{"compound": "SrAl2Te4", "space_group": "I422, #97", "method": "r2SCAN+rVV10 and r2SCAN", "remark": "signs depend on the cell's orientation", "piezoelectric strain coefficient (d14) [pC/N]": -3.6}
{"compound": "layered perovskite Sr2Nb2O7", "space_group": "Cmc2_1, #36", "method": "DFT (r2SCAN)", "remark": "signs depend on the cell's orientation", "piezoelectric strain coefficient (d15) [pC/N]": -15.2, "piezoelectric strain coefficient (d24) [pC/N]": 22.4, "piezoelectric strain coefficient (d31) [pC/N]": 11.4, "piezoelectric strain coefficient (d32) [pC/N]": 6.0, "piezoelectric strain coefficient (d33) [pC/N]": -24.2}
{"compound": "GeSbF5", "space_group": "P1, #1", "method": "r2SCAN+rVV10 and r2SCAN", "remark": "signs depend on the cell's orientation", "piezoelectric strain coefficient (d31) [pC/N]": 8.8, "piezoelectric strain coefficient (d32) [pC/N]": -8.7, "piezoelectric strain coefficient (d33) [pC/N]": -30.7, "piezoelectric strain coefficient (d34) [pC/N]": 17.1, "piezoelectric strain coefficient (d35) [pC/N]": 2.6, "piezoelectric strain coefficient (d36) [pC/N]": -0.1}
{"compound": "Mg2MnTaO6", "space_group": "P1, #1", "method": "r2SCAN+U and HSE06", "remark": "signs depend on the cell's orientation", "piezoelectric strain coefficient (d31) [pC/N]": 0.8, "piezoelectric strain coefficient (d32) [pC/N]": 3.4, "piezoelectric strain coefficient (d33) [pC/N]": -3.6, "piezoelectric strain coefficient (d34) [pC/N]": -7.5, "piezoelectric strain coefficient (d35) [pC/N]": 0.4, "piezoelectric strain coefficient (d36) [pC/N]": 0.4}
{"compound": "NaBrO3", "space_group": "P2_13, #198", "lab value": "piezoelectric coefficient d14 = 2.7 pC/N (single crystal, 293 K)", "method": "DFT (r2SCAN)", "remark": "signs depend on the cell's orientation", "piezoelectric strain coefficient (d14) [pC/N]": -1.8}
{"compound": "MgNiAl4O8", "space_group": "R3m", "method": "r2SCAN+U and HSE06", "remark": "signs depend on the cell's orientation", "piezoelectric strain coefficient (d15) [pC/N]": -1.7, "piezoelectric strain coefficient (d22) [pC/N]": 0.8, "piezoelectric strain coefficient (d31) [pC/N]": -0.5, "piezoelectric strain coefficient (d33) [pC/N]": 1.3}
{"compound": "Mo2SeS3", "space_group": "P-6m2, #187", "method": "r2SCAN+rVV10 and r2SCAN", "remark": "signs depend on the cell's orientation", "piezoelectric strain coefficient (d22) [pC/N]": 0.0}
{"compound": "ZnGa2Te2S2", "space_group": "P1, #1", "method": "r2SCAN+rVV10 and r2SCAN", "remark": "signs depend on the cell's orientation", "piezoelectric strain coefficient (d21) [pC/N]": -0.5, "piezoelectric strain coefficient (d22) [pC/N]": 0.6, "piezoelectric strain coefficient (d23) [pC/N]": 0.0, "piezoelectric strain coefficient (d24) [pC/N]": -0.7, "piezoelectric strain coefficient (d25) [pC/N]": -1.9, "piezoelectric strain coefficient (d26) [pC/N]": 1.1}
{"compound": "MnGa2Se4", "space_group": "I-4, #82", "method": "r2SCAN and PBEsol+U", "remark": "signs depend on the cell's orientation", "piezoelectric strain coefficient (d14) [pC/N]": 1.2, "piezoelectric strain coefficient (d15) [pC/N]": 0.6, "piezoelectric strain coefficient (d31) [pC/N]": -0.6, "piezoelectric strain coefficient (d36) [pC/N]": 4.1}
{"compound": "Sr2P6O17", "space_group": "P2_1, #4", "method": "DFT (r2SCAN)", "remark": "signs depend on the cell's orientation", "piezoelectric strain coefficient (d34) [pC/N]": 0.7, "piezoelectric strain coefficient (d36) [pC/N]": -2.9}
{"compound": "HgBeTe2", "space_group": "Cm", "method": "r2SCAN+rVV10 and r2SCAN", "remark": "signs depend on the cell's orientation", "piezoelectric strain coefficient (d11) [pC/N]": 1.4, "piezoelectric strain coefficient (d12) [pC/N]": -1.0, "piezoelectric strain coefficient (d13) [pC/N]": -0.1, "piezoelectric strain coefficient (d15) [pC/N]": 2.7, "piezoelectric strain coefficient (d24) [pC/N]": 2.8, "piezoelectric strain coefficient (d26) [pC/N]": -0.7}
{"compound": "Mg2SnVO6", "space_group": "P1, #1", "method": "r2SCAN+U and HSE06", "remark": "signs depend on the cell's orientation", "piezoelectric strain coefficient (d11) [pC/N]": 1.9, "piezoelectric strain coefficient (d12) [pC/N]": 0.9, "piezoelectric strain coefficient (d13) [pC/N]": 0.7, "piezoelectric strain coefficient (d14) [pC/N]": -4.3, "piezoelectric strain coefficient (d15) [pC/N]": 10.8, "piezoelectric strain coefficient (d16) [pC/N]": -7.6}
{"compound": "Cr3W(PO4)6", "space_group": "P1, #1", "method": "r2SCAN+U and HSE06", "remark": "signs depend on the cell's orientation", "piezoelectric strain coefficient (d31) [pC/N]": -3.5, "piezoelectric strain coefficient (d32) [pC/N]": 0.4, "piezoelectric strain coefficient (d33) [pC/N]": 2.1, "piezoelectric strain coefficient (d34) [pC/N]": 3.2, "piezoelectric strain coefficient (d35) [pC/N]": 4.1, "piezoelectric strain coefficient (d36) [pC/N]": -0.2}
{"compound": "K2ThF6", "space_group": "P-62m, #189", "method": "DFT (r2SCAN)", "remark": "signs depend on the cell's orientation", "piezoelectric strain coefficient (d11) [pC/N]": 7.0}
{"compound": "Mg2ZnTeO6", "space_group": "R3, #146", "method": "DFT (r2SCAN)", "remark": "signs depend on the cell's orientation", "piezoelectric strain coefficient (d11) [pC/N]": -2.9, "piezoelectric strain coefficient (d14) [pC/N]": 4.2, "piezoelectric strain coefficient (d15) [pC/N]": 12.7, "piezoelectric strain coefficient (d22) [pC/N]": 3.4, "piezoelectric strain coefficient (d31) [pC/N]": 0.7, "piezoelectric strain coefficient (d33) [pC/N]": 3.9}
{"compound": "SrCu2GeS4", "space_group": "P3_221, #154", "method": "DFT (r2SCAN)", "remark": "signs depend on the cell's orientation", "piezoelectric strain coefficient (d11) [pC/N]": 1.2, "piezoelectric strain coefficient (d14) [pC/N]": 1.1}